DFT results

orthorhombic HfSrO3 (space group Pnma, No. 62) | r2SCAN+rVV10 | mass density 7.71 g/cc | signed distance to the hull of all other phases (positive above) -51 meV/atom | atomisation energy per atom 7.15 eV per atom; vs measured: density = 7.6 g/cm³ (orthorhombic perovskite)
ordered In0.125Ga0.875N (space group Cm, No. 8) | r2SCAN+rVV10 | modulus of rigidity (G) 102 GPa | Young's modulus 259 GPa
CaAl9HfO18B (space group P63/m, No. 176) | DFT-r2SCAN | mass density 4.54 g/cc | signed distance to the hull of all other phases (positive above) -11 meV/atom | atomisation energy per atom 6.60 eV per atom
Al2CaGe2O8 (space group P-3, No. 147) | DFT-r2SCAN | magnetization M 0.00 Bohr magnetons per atom
Cu3InO6 (space group Cmmm) | r2SCAN+U | B0 187 GPa
Cu3GeH (space group Pm-3m) | r2SCAN+rVV10 | heat of formation 0.17 eV per atom
V7W (space group R-3m) | r2SCAN, for the best-conducting or the mean polarisation (remark: above a zero of ε1 at 1.66 eV that is too damped to count) | energy of the lowest-lying plasmon mode for the most conducting or the mean polarization 10.66 eV
Ba2SbCl (space group R-3m) | HSEsol | high-frequency dielectric constant 5.84 | wavenumber of the lowest optical phonon at the Γ point 73 1/cm | maximum zone-center phonon frequency with LO-TO splitting 154 1/cm
Ti4MoTe4 (space group I4/m) | r2SCAN+rVV10 | V/N 22.4 Å³/atom
alpha-V2Zn2O7 | strained cells' stresses (r2SCAN) | longitudinal elastic modulus (AMSET input) 104 GPa
NiTi2Zr (space group Cmcm, No. 63) | DFT-r2SCAN | mass density 6.02 g/cc | signed distance to the hull of all other phases (positive above) 16 meV/atom | atomisation energy per atom 5.15 eV per atom | density of states at the Fermi energy 0.65 per eV per atom
InScSe3 (space group Cmc21, No. 36) | r2SCAN+rVV10 | LTC in the direction of easiest heat flow at 300 K from the phonon Boltzmann equation at the r2SCAN level 6.19 W/(m·K)
Tb4Ni3Rh (space group Pmm2) | DFT-r2SCAN | r2SCAN square-wire resistivity ρ (w = 8 nm, T = 300 K, any SOC correction included) 38.5 μΩ cm | Drude scattering time τ at 300 K 9.0 fs | phonon-limited resistivity at 77 K from the Ziman formula (r2SCAN, including any spin-orbit correction) 7.77 μΩ cm | unscreened plasma frequency ωp from the r²SCAN functional 3.79 eV | d ln ρe-ph/dT at T = 300 K (r2SCAN, SOC-corrected where applicable) 0.345 % per K | ratio of worst-direction to best-direction resistivity in r2SCAN, after any SOC correction 2.40
Zn2Cu9Sr (space group I41/amd, No. 141) | DFT-r2SCAN | heat of formation -0.06 eV per atom
WTaAgO6 (space group R3, No. 146) | r2SCAN+rVV10 with the gap of HSE06, with independent particles | imaginary part of the film's refractive index at 633 nm 0.00 | film refractive index at 633 nm 2.40
In2CoSi2 (space group C2/m, No. 12) | DFT-r2SCAN | V/N 17.4 Å³/atom